Computed values

crystal; symmetry; theory; remark; energy relative to the Pmma ordering [meV/atom]
zincblende SiGe; -; DFT-PBEsol; doubtful; 4.700
SnSi (tin silicide); I2_12_12_1; GFN1-xTB (tight binding); doubtful: it relaxed to a cell whose proportions differ from the given one's by over 8%; -44.39
ZrNbN2 (zirconium niobium nitride); Amm2; DFT-PBE; doubtful: it includes the strain energy of another functional's geometry; -14.11